r²SCAN gives interstitial Cr in Si2CN4 in Aea2 (remark: a lower state may be missing) a unpaired electrons (charge -4) of 2, a local moment on the Cr atom (charge +3, in its PAW sphere) of 2.74 μB, a local moment on the Cr atom (charge +2, in its PAW sphere) of 3.29 μB, a local moment on the Cr atom (charge 0, in its PAW sphere) of 2.01 μB, a local moment on the Cr atom (charge -1, in its PAW sphere) of 1.28 μB and a local moment on the Cr atom (charge -2, in its PAW sphere) of 1.91 μB.
r²SCAN gives substitutional Ba on the Si site in ZrSiO4 in I4_1/amd a unpaired electrons (charge +3) of 1, a unpaired electrons (charge +1) of 1, a unpaired electrons (charge 0) of 0.0, a unpaired electrons (charge -1) of 1, a unpaired electrons (charge -2) of 0.0 and a local moment on the Ba atom (charge +3, in its PAW sphere) of 0.00 μB.
r²SCAN gives substitutional Be on the Zr site in ZrHfO4 in P2_1 (ordered phase of the alloy) a unpaired electrons (charge +3) of 1, a unpaired electrons (charge +2) of 0.0, a unpaired electrons (charge 0) of 0.0, a unpaired electrons (charge -1) of 1 and a unpaired electrons (charge -2) of 0.0.